* NbBr5 + SiH2Cl2 → NbBr4Cl + SiH2BrCl (gas-phase ligand exchange): ωB97X-D3(BJ) activation entropy at 298 K and 1 bar (from separated reactants, singlet path) -178.3 J/(mol K), zero-point contribution to the activation enthalpy (from separated reactants, singlet path) 2.9 kJ/mol
* dissociation of adsorbed CH3NC(CH2)NCH3 into adsorbed CH3NCNCH3 and CH2 on the Si-terminated CoSi2(111) surface precovered with 16.1 silicon atoms per nm², 1.12 nm² of surface per periodic cell: harmonic transition-state theory on RPBE//rev-vdW-DF2 (remark: the barrier may be too high, as the path starts above the reactants' lowest state; the surface itself rearranges) log10 of the forward rate constant in s⁻¹ (200 °C) -5.1, log10 of the forward rate constant in s⁻¹ (300 °C) -1.8, log10 of the forward rate constant in s⁻¹ (400 °C) 0.6, log10 of the backward rate constant in s⁻¹ (300 °C, per site at unit coverages) 3.9
* AlN (wurtzite), Sc content 16.7% of cation sites, -2% biaxially strained (0001) film, disorder represented by a single Al40Sc8N48 SQS, concerted polarization flip through the flat-layered hexagonal structure: DFT-LDA spontaneous polarization (half the charge switched along c) 135.7 μC/cm²
* the reaction cyclo[CH2CH2CH2CHCHCH]* → chd* + H* on Mo(111), chd: 1,3-cyclohexadiene: rev-vdW-DF2 C-H distance in the transition state (breaking bond) 1.50 Å, magnitude of the transition state's imaginary frequency (rigid slab) 776 cm-1, net Bader charge on the adsorbate in the transition state -0.93 e, zero-point correction to the forward barrier -0.14 eV
* gaseous AlMe(NHMe), name: methyl(methylamido)aluminium: ωB97X-D3(BJ) Hirshfeld charge on the Al atom 0.37 e, Hirshfeld charge on the methyl ligand -0.18 e, Hirshfeld charge on the methylamido ligand -0.19 e, Hirshfeld spin population on the Al atom 0.81, Hirshfeld spin population on the methyl ligand 0.13, Hirshfeld spin population on the methylamido ligand 0.07
* decomposition of adsorbed Co(C2H5)Cl to adsorbed CoCl and adsorbed C2H5 on Al/Co-terminated CoAl(110): harmonic transition-state theory on rev-vdW-DF2 (remark: this method missed its lab check on barriers; the program warned about an electronic state) log10 of the forward rate constant in s⁻¹ (200 °C) 10.3, log10 of the forward rate constant in s⁻¹ (300 °C) 10.6, log10 of the forward rate constant in s⁻¹ (400 °C) 10.9, log10 of the backward rate constant in s⁻¹ (300 °C, per site at unit coverages) 8.1
* amorphous In-Ga-Zn oxide (In:Ga:Zn = 2:1:1), Ga atom (bonded to 5 O; to 4 O without the defect; 3.65 Å from the defect) at an O vacancy holding one H (charge +1; as H on metal; the missing O was bonded to 1 In, 1 Ga and 2 Zn; nearest metals In at 1.9 Å, Zn at 2.0 Å, Zn at 2.1 Å, Ga at 2.2 Å and Ga at 3.6 Å): r²SCAN (remark: such values missed their lab check; a learned potential made the glass) quadrupole coupling C_Q of ⁷¹Ga -9.3 MHz, field-gradient asymmetry η 0.84
* cleavage of the Sc(NH2)2–NH2 bond in gas-phase Sc(NH2)3: ωB97M-V//ωB97X-D3(BJ) (remark: not checked against measurements) bond dissociation energy at 0 K 4.39 eV
* methylated a-SiO2 representing SiOCH, with surface densities of 2.8 nm⁻² for Si-CH3 and 1.4 nm⁻² for OH, reaction C5H10F3OSi* + H* → C5H11F3OSi at a full inhibitor layer of (dimethylamino)dimethyl(3,3,3-trifluoropropyl)silane (bound by SiMe2(C2H4CF3)(NMe2) + H* → SiC5H10F3* + C2H7N; 0.7 per nm²), cell footprint 1.45 nm²: r²SCAN+rVV10 (remark: this method missed its lab check on layers' densities and losses; a higher saddle may lie on the way; from a constrained structure, not a true saddle; one patch of a glass that a learned potential made; the saddle may be that of another motion; the slab may have a lower form) activation barrier 6.16 eV
* gas-phase reaction RuO4 → RuO3 + O: a collision-limit estimate on ωB97M(2)//PBE0-D3(BJ) with Lindemann falloff (remark: not checked against measurements; the products need a change of spin) log10 of an upper bound on the rate constant in s⁻¹ (300 °C, in 100 Pa of N2) -20.3
* polar orthorhombic (Pca21) HfO2 with Sm on 18.8% of the cation sites and compensating vacancies on 4.69% of the O sites, stress-free, one quasi-random Hf26Sm6O61 cell: HSE (remark: not checked against measurements; the polar phase is strongly distorted) lattice constant a 5.253 Å, lattice constant b 5.136 Å, lattice constant c 5.157 Å
* Ce-substituted Pca2₁ HfO2, 6.25% of cation sites, one Hf30Ce2O64 quasi-random supercell as a single-domain (001) film, equibiaxial strain of +1%, Voigt axes set with 1 on the long axis and 3 on the polarization vector counted from the fluorite structure: DFT-LDA (remark: not checked against measurements) elastic constant C11 374 GPa, elastic constant C22 400 GPa, elastic constant C33 375 GPa, elastic constant C23 133 GPa, elastic constant C13 120 GPa, elastic constant C12 145 GPa
* the reaction Al(CH3)2Cl* → Al(CH3)2* + Cl* on Ni(111): harmonic transition-state theory on rev-vdW-DF2 (remark: this method missed its lab check on barriers; a bond is so stretched that an adsorbate may be little more than its pieces; a pose with a barely broken bond is lower; the path may not begin at the reactant's pose; it probably has a faster way to split) log10 of the forward rate constant in s⁻¹ (200 °C) 12.0, log10 of the forward rate constant in s⁻¹ (300 °C) 12.0, log10 of the forward rate constant in s⁻¹ (400 °C) 12.1
* YZn12 (space group I4/mmm), r2SCAN structure: r²SCAN + Boltzmann transport with a constant relaxation time (remark: this method missed its lab check on Hall coefficients for a constant mean free path; the mean Hall coefficient's sign depends on the scattering that is assumed) ordinary weak-field Hall coefficient at 295 K (negative if electron-like) (field along a) -2.10 ×10⁻¹⁰ m³/C, ordinary weak-field Hall coefficient at 295 K (negative if electron-like) (field along c) 0.785 ×10⁻¹⁰ m³/C, ordinary weak-field Hall coefficient at 295 K (negative if electron-like) (averaged over directions) -1.14 ×10⁻¹⁰ m³/C
* nickel silicide (NiSi) (space group No. 62), unsupported 0.84-nm-thick nanosheet with (001) faces, made, 12-atomic-layer slab, both surfaces Si-terminated, unrelaxed spacing of 0.59 Å to the subsurface Ni layer, ordered N adlayer (5.9 atoms/nm²) on the top surface, T = 300 K, transport along [100]: r²SCAN (remark: not checked against measurements; for the clean film: a slightly lower magnetic state may exist) ratio to the clean film's ballistic conductance (along the same crystal direction) 0.896
* a 4-layer stack of WSe2 in AbA BcB CbC AcA stacking, sites lettered from the bottom, anions in capitals: r²SCAN+rVV10 (remark: not checked against measurements) interlayer binding energy (per interface) 22.04 meV/Å², electrostatic potential step (vacuum above minus below) 0.0 mV, out-of-plane 2D polarization (positive upward) 0.000 pC/m
* 3C-SiC (F-43m) with As on 3.12% of the C sites (1.5×10²¹ cm⁻³), periodic array of neutral dopants, at the undoped r2SCAN lattice, no spin-orbit coupling: HSE06 on r²SCAN geometries (remark: not checked against measurements) shift of the valence band edge on doping (aligned at the host's cores) 0.061 eV, spectral weight kept by the valence band edge 90 %, share of the valence band edge on As 7.8 %, shift of the conduction band edge on doping (aligned at the host's cores) -0.145 eV, spectral weight kept by the conduction band edge 99 %, share of the conduction band edge on As 2.4 %
* hafnium oxide (HfO2) (space group No. 14), monoclinic baddeleyite phase, a < b < c, β = 100°, sheared on the (110) plane in the [00-1] direction, other stresses relaxed to zero: r²SCAN volume change (at 12.2% shear strain) 1.9 %
* amorphous SiO2 with one OH group per six Si atoms (Si36O75H6 model), one NH3 molecule, at rest in the lowest-energy site of one cell, centered 2.4 Å from the nearest atom of the pristine glass, shortest contact N–H 1.62 Å: r²SCAN+rVV10 (remark: the glass is a bond-switching model) Bader charge of the molecule 0.08 e, longest bond length in the molecule 1.019 Å, largest displacement of an atom of the glass 1.00 Å, strain energy of the glass 0.22 eV
* cyclo[C(CH2CH3)CH2CH2CH2CH2] on the Ni termination of δ-Ni2Si(100) (cell axes b < a < c): r²SCAN+rVV10//rev-vdW-DF2 (remark: the same calculation in rev-vdW-DF2 missed its lab check) formation energy (against CH4(g) and H2(g)) 4.82 eV
* the gas-phase ion-pair formation e⁻ + Si(NH2)(OMe) → Si(NH2)⁺ + OCH3⁻ + e⁻: B2GP-PLYP-D3(BJ)//ωB97X-D3(BJ) (remark: not checked against measurements) thermochemical threshold energy at 0 K 9.89 eV
* amorphous In-Ga-Zn-O (In:Ga:Zn = 5:1:3), Zn atom (bonded to 4 O; to 5 O without the defect; 3.55 Å from the defect) at interstitial H (charge -1; as H on metal; nearest metals Zn at 1.7 Å, In at 1.9 Å, In at 2.9 Å, Zn at 3.1 Å and In at 3.5 Å): r²SCAN (remark: not checked against measurements; a learned potential made the glass; usually not the lowest form at this charge; includes a lasting rearrangement of the glass; without the cell's charged background, about 0.2 eV higher per unit of positive charge; with the core hole its sign may differ) initial-state Zn 1s binding-energy shift (relative to its element's mean in the defect-free film) 0.44 eV, initial-state Zn 1s binding-energy shift (relative to the same atom without the defect) 0.41 eV
* F-43m GaAs host with zinc incorporated at 3.12% of the gallium lattice positions (6.9×10²⁰ cm⁻³), neutral dopants on a regular lattice, r2SCAN cell of the dopant-free crystal, SOC off: LAK on r²SCAN geometries (remark: the same calculation in HSE06 missed its lab check) rise of the absorption edge 0.379 eV, optical effective mass of the holes 0.429 m_e, unscreened plasma energy 1.49 eV
* clean tungsten (110) surface, (tert-butylimido)tris(dimethylamido)tantalum adsorbed on a full inhibitor layer of aniline (bound by aniline → C6H6N* + ½ H2; 2.0 per nm²), less one molecule per cell,, cell footprint 1.48 nm²: optB88-vdW//r²SCAN+rVV10 (remark: not checked against measurements) molecular adsorption energy (negative if bound) -2.14 eV